Relaxed structures from a DFT study of Al on Si's site at the perfect screw dislocation in SiC (F-43m)

They can include metastable forms and reference structures, such as a clean host or a free molecule. Learned potentials proposed many of the starting structures, and made any amorphous part.

The defect in the dipole's cell (AlC288Si287, charge -1), relaxed in r2SCAN:
576
Lattice="16.3671 -15.1168 1.5399 15.8743 15.1168 -1.5401 0 0 12.3218" pbc="T T T"
Si 23.154 7.872 -0.746
C 10.641 7.188 -0.563
C 21.358 7.277 -0.589
Si 10.643 5.305 -0.515
Si 12.423 7.83 -0.46
Si 19.551 10.424 -0.46
C 14.235 4.707 -0.378
C 19.578 4.759 -0.434
Si 16.011 5.356 -0.374
C 16 7.243 -0.407
Si 17.78 7.89 -0.437
C 12.42 9.712 -0.431
C 17.77 9.779 -0.397
Si 14.193 10.365 -0.363
Si 14.263 2.821 -0.269
C 14.175 12.249 -0.254
Si 15.936 12.91 -0.223
C 10.923 -0.391 0.049
Si 31.341 0.306 0.016
Si 23.081 0.428 -0.033
C 15.883 14.795 -0.031
Si 4.423 0.37 0.066
C 19.765 -2.816 0.314
Si 10.876 -2.281 0.297
C 4.375 2.25 0.296
Si 27.664 2.771 0.327
Si 21.538 -2.159 0.371
C 9.127 -2.988 0.524
C 25.929 2.091 0.462
Si 6.147 2.87 0.503
Si 9.094 -4.817 0.601
C 6.143 4.756 0.583
C 23.4 -5.346 0.671
Si 24.07 5.35 0.682
C 24.058 7.246 0.748
C 7.282 -5.357 0.841
Si 7.937 5.341 0.817
C 7.942 7.229 0.774
Si 25.186 -4.74 0.914
C 22.257 4.786 0.928
Si 9.737 7.829 0.932
C 25.167 -2.822 0.993
Si 22.241 2.915 1
Si 20.465 7.905 0.989
C 20.459 9.799 1.035
Si 5.422 -2.136 1.143
C 8.271 -0.46 1.121
C 9.805 2.145 1.077
C 11.552 4.684 1.07
Si 13.332 5.326 1.136
Si 18.686 5.381 1.114
C 13.322 7.212 1.098
C 18.679 7.27 1.086
Si 15.101 7.86 1.133
Si 11.519 10.341 1.095
C 3.65 -2.799 1.2
Si 26.958 -2.254 1.216
C 20.471 2.249 1.228
Si 11.576 2.796 1.18
C 16.907 4.736 1.177
C 15.091 9.746 1.169
Si 16.866 10.396 1.169
C 15.162 2.193 1.309
Si 16.929 2.848 1.285
C 16.838 12.283 1.282
C 26.859 -0.391 1.458
C 18.745 -0.296 1.539
Si 1.753 0.339 1.547
Si 9.947 0.266 1.463
Si 15.225 0.307 1.513
Si 28.654 0.28 1.543
Si 20.482 0.359 1.456
C 13.472 -0.35 1.559
C 5.318 -0.254 1.574
C 15.414 -12.924 1.744
Si 13.518 -2.236 1.749
Si 17.175 -12.267 1.769
C 17.08 -2.835 1.77
Si 18.847 -2.177 1.786
C 28.614 2.161 1.806
Si 3.475 2.876 1.839
C 17.155 -10.38 1.877
Si 13.567 -9.799 1.914
Si 18.929 -9.734 1.94
Si 15.343 -7.26 1.919
C 15.335 -5.371 1.883
Si 17.109 -4.721 1.882
C 11.754 -2.887 1.853
C 11.792 -10.442 1.98
C 13.567 -7.907 1.954
C 18.925 -7.846 1.967
C 20.705 -5.318 2.018
Si 11.763 -4.773 1.958
Si 8.181 -2.249 2.01
Si 9.981 -7.286 2.12
Si 20.707 -7.207 2.065
C 9.985 -5.403 2.122
Si 22.497 -4.693 2.148
C 22.505 -2.795 2.054
Si 6.998 0.446 2.105
C 7.054 2.31 2.096
Si 24.992 2.787 2.063
C 24.978 4.691 2.158
Si 23.156 7.881 2.333
Si 6.377 -4.695 2.445
C 8.858 4.698 2.431
C 26.106 -5.41 2.471
C 6.385 -2.791 2.539
Si 23.117 0.446 2.482
C 23.171 2.307 2.498
Si 8.859 2.806 2.495
Si 21.366 5.391 2.503
C 10.637 7.205 2.518
C 21.361 7.279 2.497
Si 24.303 -2.245 2.581
C 19.58 4.762 2.648
Si 10.645 5.316 2.565
Si 12.421 7.836 2.62
Si 17.779 7.888 2.643
C 12.414 9.719 2.649
Si 19.549 10.419 2.62
C 27.879 -2.896 2.74
C 14.231 4.702 2.703
Si 16.009 5.353 2.707
C 15.999 7.24 2.673
C 17.769 9.776 2.683
Si 14.189 10.368 2.717
Si 2.729 -2.176 2.806
Si 29.64 -2.237 2.842
C 12.48 2.16 2.784
C 17.822 2.225 2.849
Si 14.255 2.814 2.813
Si 19.59 2.874 2.758
C 14.167 12.254 2.827
Si 15.931 12.911 2.859
C 29.599 -0.354 3.03
C 21.435 -0.259 3.021
Si 12.534 0.278 3.048
Si 17.871 0.339 3.046
C 10.731 -0.375 3.135
C 2.632 -0.292 3.054
C 16.124 -0.322 3.082
Si 26.07 0.269 3.121
Si 31.348 0.307 3.077
Si 4.366 0.36 3.139
C 15.871 14.796 3.053
C 18.079 -12.891 3.287
Si 14.502 -12.303 3.319
C 14.418 -2.866 3.305
Si 16.181 -2.208 3.274
C 14.479 -10.413 3.43
Si 16.252 -9.763 3.426
C 18.015 -5.338 3.45
Si 14.437 -4.753 3.415
C 19.769 -2.8 3.393
Si 10.834 -2.252 3.377
Si 21.542 -2.135 3.448
C 4.374 2.252 3.377
Si 27.695 2.791 3.406
C 19.828 -10.357 3.487
C 16.245 -7.874 3.46
Si 12.667 -7.288 3.511
Si 18.023 -7.227 3.49
C 12.665 -5.401 3.483
Si 19.796 -4.691 3.512
C 24.392 -0.462 3.468
C 25.922 2.146 3.513
Si 10.888 -9.813 3.563
Si 21.607 -9.725 3.628
C 10.888 -7.926 3.615
C 21.607 -7.845 3.639
C 9.045 -2.818 3.6
Si 6.137 2.925 3.594
Si 9.064 -4.743 3.679
C 6.139 4.785 3.671
Si 23.399 -7.245 3.799
C 23.405 -5.363 3.752
Si 24.061 5.333 3.766
C 24.061 7.228 3.815
C 7.277 -5.34 3.925
Si 7.941 5.347 3.9
C 7.944 7.233 3.858
Si 25.216 -4.817 3.991
C 22.263 4.755 4.011
Si 9.737 7.83 4.03
C 25.249 -2.991 4.068
Si 22.273 2.866 4.087
Si 20.46 7.904 4.069
C 20.452 9.792 4.118
Si 5.423 -2.158 4.222
C 9.785 2.118 4.179
C 11.545 4.674 4.15
Si 13.329 5.322 4.217
Si 18.684 5.381 4.194
C 13.32 7.21 4.177
C 18.676 7.268 4.167
Si 15.1 7.859 4.213
C 15.091 9.746 4.247
Si 11.518 10.339 4.186
Si 16.867 10.398 4.248
C 3.65 -2.809 4.279
Si 27 -2.28 4.292
C 20.493 2.249 4.299
Si 11.565 2.781 4.268
C 16.906 4.736 4.257
C 15.161 2.193 4.387
Si 16.928 2.849 4.365
C 16.841 12.286 4.36
C 27.047 -0.395 4.535
Si 20.545 0.37 4.528
C 13.47 -0.354 4.607
C 5.26 -0.29 4.632
C 18.78 -0.286 4.616
Si 1.751 0.339 4.637
Si 15.22 0.305 4.576
Si 28.74 0.277 4.622
Si 6.98 0.418 4.622
Si 9.901 0.241 4.721
C 15.418 -12.924 4.821
Si 17.179 -12.268 4.847
Si 13.513 -2.241 4.817
C 11.749 -2.895 4.91
C 17.086 -2.831 4.853
Si 18.854 -2.169 4.868
C 28.626 2.161 4.88
Si 3.476 2.877 4.922
C 17.156 -10.381 4.956
Si 13.575 -9.793 4.996
Si 18.93 -9.735 5.02
C 13.568 -7.903 5.037
C 18.924 -7.849 5.047
Si 15.345 -7.257 5.001
C 15.336 -5.369 4.966
Si 11.76 -4.78 5.026
Si 17.112 -4.718 4.964
C 11.799 -10.434 5.063
Si 20.706 -7.213 5.144
C 20.7 -5.328 5.096
C 22.488 -2.822 5.113
C 24.387 -0.471 5.145
Si 9.981 -7.293 5.182
C 9.981 -5.409 5.17
Si 22.488 -4.708 5.221
C 7.043 2.241 5.155
Si 24.966 2.794 5.164
C 24.969 4.692 5.242
Si 8.173 -2.301 5.267
Si 23.154 7.866 5.412
Si 6.366 -4.709 5.533
Si 24.297 -2.298 5.485
C 8.849 4.691 5.51
C 26.104 -5.409 5.583
C 6.366 -2.819 5.642
C 8.263 -0.47 5.607
C 23.165 2.242 5.602
Si 8.839 2.798 5.574
Si 10.643 5.306 5.646
Si 21.363 5.392 5.576
C 10.641 7.188 5.598
C 21.359 7.274 5.572
C 19.58 4.759 5.726
Si 12.423 7.831 5.701
Si 17.779 7.891 5.723
C 12.419 9.714 5.73
Si 19.55 10.425 5.701
C 27.875 -2.899 5.84
Si 19.598 2.874 5.833
C 14.234 4.707 5.783
Si 16.01 5.357 5.787
C 15.999 7.244 5.754
C 17.769 9.78 5.764
Si 14.193 10.365 5.798
Si 2.733 -2.17 5.885
Si 29.637 -2.24 5.934
C 12.497 2.164 5.865
C 17.827 2.226 5.925
Si 14.261 2.821 5.892
C 14.174 12.25 5.907
Si 15.936 12.91 5.938
Si 26.029 0.242 6.025
C 29.599 -0.356 6.14
C 2.662 -0.286 6.139
C 21.382 -0.29 6.124
Si 12.617 0.278 6.125
Si 17.871 0.339 6.116
Si 23.105 0.421 6.134
C 15.883 14.795 6.13
C 10.922 -0.392 6.211
C 16.112 -0.32 6.158
Si 31.345 0.306 6.174
Si 4.423 0.37 6.227
C 18.08 -12.89 6.368
Si 14.512 -12.298 6.397
C 14.409 -2.861 6.384
Si 16.176 -2.206 6.353
C 14.483 -10.411 6.51
Si 16.255 -9.762 6.506
C 16.247 -7.874 6.54
C 18.015 -5.341 6.53
Si 14.433 -4.749 6.495
C 19.771 -2.81 6.474
Si 10.876 -2.282 6.458
Si 21.546 -2.155 6.533
C 4.375 2.25 6.457
Si 27.692 2.777 6.476
C 19.829 -10.355 6.569
Si 10.886 -9.809 6.646
Si 12.663 -7.284 6.593
Si 18.024 -7.227 6.57
C 12.657 -5.395 6.564
Si 19.796 -4.696 6.593
C 25.913 2.114 6.55
Si 21.607 -9.717 6.719
C 10.88 -7.914 6.696
C 21.608 -7.836 6.723
C 9.126 -2.99 6.684
Si 6.147 2.87 6.664
C 6.143 4.756 6.744
C 23.401 -5.345 6.832
Si 9.094 -4.82 6.762
Si 23.402 -7.236 6.882
Si 24.066 5.34 6.859
C 7.943 7.229 6.936
C 24.064 7.232 6.899
C 7.283 -5.362 7.001
Si 7.937 5.341 6.978
Si 25.187 -4.74 7.075
C 22.26 4.784 7.087
Si 9.737 7.83 7.093
Si 20.464 7.904 7.149
C 25.168 -2.821 7.153
C 9.804 2.145 7.237
Si 22.265 2.923 7.17
C 11.551 4.684 7.231
C 18.678 7.27 7.246
C 20.459 9.798 7.195
Si 5.421 -2.135 7.304
C 8.27 -0.461 7.282
Si 11.575 2.796 7.341
C 16.907 4.737 7.336
Si 13.331 5.327 7.297
Si 18.686 5.382 7.275
C 13.322 7.213 7.259
Si 15.1 7.86 7.294
C 15.09 9.746 7.33
Si 11.518 10.345 7.256
Si 16.865 10.397 7.331
C 3.65 -2.799 7.361
Si 26.96 -2.253 7.371
C 20.494 2.251 7.379
Si 16.929 2.849 7.444
C 16.837 12.283 7.443
C 15.161 2.194 7.468
C 26.863 -0.388 7.605
Si 9.947 0.266 7.624
Si 20.491 0.361 7.618
C 13.472 -0.351 7.719
C 5.318 -0.254 7.736
C 18.752 -0.292 7.699
Si 1.752 0.34 7.708
Si 15.225 0.307 7.674
Si 28.661 0.279 7.698
C 15.421 -12.923 7.9
Si 17.18 -12.267 7.928
C 17.083 -2.833 7.93
Si 13.518 -2.237 7.91
Si 18.85 -2.175 7.948
C 17.157 -10.379 8.037
C 15.335 -5.371 8.044
Si 17.11 -4.72 8.043
C 11.754 -2.889 8.014
C 28.626 2.16 7.95
Si 3.475 2.876 8
C 11.793 -10.444 8.14
Si 13.573 -9.797 8.076
Si 18.93 -9.733 8.101
C 13.566 -7.907 8.115
C 18.926 -7.845 8.128
Si 15.344 -7.259 8.08
Si 11.763 -4.775 8.119
Si 20.708 -7.206 8.226
C 20.706 -5.317 8.179
C 22.507 -2.793 8.216
Si 8.18 -2.249 8.171
Si 25.002 2.792 8.249
Si 9.983 -7.29 8.283
C 9.984 -5.407 8.282
Si 22.499 -4.692 8.31
Si 6.998 0.446 8.266
C 7.053 2.31 8.257
C 24.981 4.692 8.325
Si 23.154 7.884 8.492
C 26.106 -5.409 8.633
Si 6.376 -4.694 8.603
C 8.858 4.698 8.592
C 6.384 -2.791 8.698
Si 24.305 -2.243 8.745
Si 23.125 0.45 8.654
C 23.181 2.31 8.671
Si 8.859 2.806 8.657
Si 10.645 5.316 8.726
Si 21.366 5.39 8.671
C 10.637 7.205 8.679
C 21.361 7.278 8.655
C 19.58 4.761 8.806
C 15.999 7.241 8.834
Si 12.421 7.837 8.781
Si 17.779 7.888 8.804
C 12.413 9.722 8.81
C 17.769 9.776 8.843
Si 19.549 10.419 8.781
C 27.876 -2.891 8.9
C 12.48 2.16 8.944
Si 19.592 2.875 8.914
C 14.231 4.702 8.863
Si 16.009 5.353 8.868
Si 14.188 10.369 8.879
Si 2.728 -2.175 8.967
Si 29.638 -2.235 9.003
C 17.823 2.226 9.002
Si 14.255 2.814 8.973
C 14.165 12.255 8.989
Si 15.929 12.912 9.02
C 29.596 -0.352 9.191
C 2.631 -0.292 9.216
C 16.125 -0.321 9.241
C 21.44 -0.255 9.183
Si 12.534 0.279 9.208
Si 17.873 0.34 9.206
Si 31.345 0.308 9.239
C 15.869 14.797 9.215
C 10.731 -0.375 9.295
Si 26.086 0.264 9.274
Si 4.365 0.361 9.3
C 18.079 -12.891 9.448
Si 16.182 -2.207 9.435
Si 14.51 -12.303 9.472
C 14.419 -2.866 9.465
Si 10.834 -2.252 9.538
C 4.372 2.252 9.538
C 14.48 -10.413 9.591
C 19.828 -10.357 9.648
Si 16.253 -9.762 9.587
C 16.246 -7.874 9.621
C 12.665 -5.4 9.644
C 18.016 -5.337 9.61
Si 14.438 -4.752 9.576
C 19.771 -2.798 9.554
Si 21.545 -2.133 9.612
C 24.399 -0.461 9.629
C 25.989 2.101 9.591
Si 27.706 2.782 9.552
Si 10.892 -9.813 9.732
Si 12.667 -7.288 9.674
Si 18.024 -7.226 9.651
Si 19.797 -4.69 9.674
Si 21.607 -9.725 9.789
C 10.889 -7.926 9.777
C 21.607 -7.845 9.799
Si 9.064 -4.743 9.839
C 9.045 -2.817 9.76
Si 6.136 2.925 9.755
C 6.138 4.785 9.832
C 23.405 -5.363 9.913
Si 23.399 -7.245 9.96
Si 24.063 5.351 9.951
C 7.943 7.232 10.019
C 24.056 7.247 9.969
C 7.277 -5.339 10.08
Si 7.941 5.347 10.061
Si 25.215 -4.815 10.153
C 25.248 -2.99 10.232
C 22.261 4.756 10.175
Si 9.737 7.831 10.191
Si 20.46 7.904 10.231
C 9.785 2.118 10.34
Si 22.264 2.863 10.277
C 11.546 4.674 10.311
C 13.32 7.21 10.337
C 18.676 7.268 10.327
C 20.452 9.792 10.278
Si 11.517 10.34 10.348
C 3.65 -2.809 10.439
Si 5.423 -2.157 10.382
Si 11.566 2.781 10.428
C 16.906 4.736 10.417
Si 13.329 5.322 10.377
Si 18.685 5.38 10.356
Si 15.1 7.859 10.373
C 15.091 9.746 10.408
Si 16.867 10.398 10.409
Si 26.998 -2.276 10.459
C 15.161 2.193 10.546
C 20.476 2.249 10.451
Si 16.928 2.849 10.523
C 16.841 12.286 10.52
C 27.043 -0.398 10.706
Si 15.221 0.306 10.736
Si 20.543 0.371 10.691
C 13.47 -0.354 10.767
C 5.26 -0.29 10.792
C 18.777 -0.287 10.775
Si 1.749 0.339 10.799
Si 28.734 0.279 10.788
Si 6.979 0.418 10.782
Si 9.901 0.241 10.882
C 15.414 -12.923 10.981
Si 17.176 -12.268 11.008
C 17.085 -2.831 11.013
Si 13.514 -2.239 10.978
Si 18.853 -2.17 11.029
C 28.621 2.16 11.044
C 17.155 -10.381 11.118
C 15.337 -5.369 11.126
Si 17.112 -4.718 11.125
C 11.75 -2.893 11.07
Si 3.474 2.876 11.083
C 11.797 -10.437 11.227
Si 13.571 -9.794 11.16
Si 18.929 -9.735 11.181
C 13.569 -7.903 11.198
C 18.923 -7.85 11.208
Si 15.344 -7.257 11.162
Si 11.761 -4.777 11.187
Si 9.981 -7.288 11.346
Si 20.705 -7.214 11.305
C 9.982 -5.404 11.331
C 20.699 -5.329 11.257
C 22.487 -2.822 11.275
C 24.38 -0.463 11.31
C 7.043 2.241 11.316
Al 24.951 2.79 11.291
Si 22.488 -4.707 11.382
Si 8.174 -2.3 11.428
C 24.966 4.779 11.418
Si 24.295 -2.29 11.648
C 26.104 -5.409 11.745
Si 6.367 -4.708 11.693
Si 8.839 2.798 11.735
C 8.849 4.69 11.671
Si 21.363 5.393 11.741
C 6.366 -2.819 11.801
C 8.263 -0.47 11.768
C 23.073 2.221 11.799
C 27.874 -2.9 12.005
Si 2.733 -2.17 12.046
C 12.498 2.164 12.026
Si 19.591 2.872 11.995
Si 29.635 -2.238 12.097
C 17.821 2.224 12.085
Si 26.023 0.265 12.202
C 29.595 -0.356 12.305
C 2.662 -0.286 12.299
C 16.111 -0.32 12.318
C 21.367 -0.306 12.288
Si 12.617 0.279 12.286
Si 17.869 0.338 12.276
C 18.076 -12.891 12.53
C 14.41 -2.86 12.545
Si 16.175 -2.205 12.514
Si 14.503 -12.299 12.561
C 14.482 -10.411 12.672
C 19.828 -10.355 12.73
Si 16.253 -9.763 12.667
C 16.246 -7.875 12.701
Si 18.022 -7.229 12.731
C 12.66 -5.389 12.725
C 18.013 -5.343 12.691
Si 14.434 -4.747 12.656
Si 10.869 -9.799 12.816
Si 12.665 -7.278 12.754
Si 19.793 -4.699 12.754
Si 21.606 -9.718 12.88
C 10.89 -7.899 12.857
C 21.608 -7.837 12.884
Si 23.402 -7.236 13.042
